Simulation summary

According to DFT (PBEsol), SrPtGe (space group P213) (r2SCAN structure) has a Fermi velocity averaged over the Fermi surface of 5.90 ×10⁵ m/s.

At the DFT (PBEsol) level, Pt2CdZn (space group P4/mmm) (r2SCAN structure) shows a Fermi velocity averaged over the Fermi surface of 11.5 ×10⁵ m/s.

According to DFT (PBEsol), Hf5NiSb3 (space group P63/mcm) (r2SCAN structure) has a Fermi velocity averaged over the Fermi surface of 3.78 ×10⁵ m/s.

At the HSE06 hybrid DFT level, Zr5CuSb3 (space group P63/mcm) (r2SCAN structure) shows a Fermi velocity averaged over the Fermi surface of 4.63 ×10⁵ m/s.